Simulation summary

Task: estimate the r²SCAN+SOC result for the Mo-Ru-Al-Rh compound Mo₂Ru₃Al₂Rh (space group #38).
Answer: D(E) averaged from about 0.2 eV below to about 0.2 eV above EF 0.500 states/eV per atom

Q: What does MACE-MPA-0 (machine-learned potential) give for Pb₃CGe₂ (space group #119) (remark: without LO-TO splitting)?
A: The top zone-centre optical mode is 346 1/cm.

Q: What does PBEsol give for InO (space group I4/mmm)?
A: The density is 5.973 g/cm3, the mean NN distance is 2.196 Å, the a-axis length is 3.917 Å, the c-axis lattice parameter is 9.480 Å and the average In-site bond length (3 nearest neighbors) is 2.196 Å.

Task: estimate the PBEsol result for Mg₄STe₂Se (space group #6).
Answer: E_f -1.02 eV/atom

Task: estimate the vdW-DF2 result for PbBrI (space group #11) ((100) plane strained biaxially by +2%).
Answer: theoretical band gap Eg 2.35 eV

Task: estimate the Hartree-Fock result for the gold indium selenide AuInSe₂ (space group #5).
Answer: theoretical min. direct gap 7.221 eV

Q: What does LDA give for TiSn₂S₃Se₃ (space group #156)?
A: The volume per atom is 21.7 Å3/atom.

Q: What does r2SCAN give for the zirconium aluminum nitride Zr₂AlN (space group #160) (lattice fixed to that of Zr₂GaN)?
A: The ρ0λ within the basal plane is 13.74 10⁻¹⁶ Ω m² and the c-axis resistivity scaling figure of merit (ρ0λ) is 23.71 10⁻¹⁶ Ω m².

Q: What does PBEsol give for Al5PAs4 (space group I-4)?
A: The polycrystalline shear wave velocity is 3.430 km s⁻¹ and the elastic Debye temperature θD is 403.5 K.

Q: What does r2SCAN give for Sc3Se2S (space group Immm) (+1% uniaxial strain along [001])?
A: The d_max from Se to its first coordination shell is 2.853 Å and the avg. transverse strain εT is -0.295 %.

Task: estimate the rVV10 result for ZrTeS4 (space group P2/m) (+1.8% shear strain between [100] and [010]).
Answer: E_strain 0.245 meV/atom and shear stress σs 0.180 GPa

Task: estimate the r2SCAN result for CoNiIr4 (space group P4/mmm).
Answer: density 18.70 g/cm3, mean NN distance 2.601 Å, a-axis length 2.688 Å, c-axis lattice parameter 10.90 Å and average Ir-site bond length (12 nearest neighbors) 2.658 Å

Q: What does HSE06 give for Nb4Ge3Sn (space group Pm)?
A: The volume per atom is 19.2 Å3/atom.

Q: What does r²SCAN+rVV10 give for the calcium nickel nitride Ca₂NiN₂ (space group #12)?
A: The D(E) averaged from about 0.2 eV below to about 0.2 eV above EF is 0.252 states/eV per atom.

Q: What does r²SCAN+D3(BJ) give for the zirconium vanadium iodide ZrVI₆ (space group #162) (P = 4 GPa) (remark: not the ground state)?
A: The magnetic moment is 0.38 μB/atom.

Task: estimate the PBEsol result for the tantalum ruthenium vanadium nitride TaRuVN₃ (space group #143).
Answer: E_f -0.62 eV/atom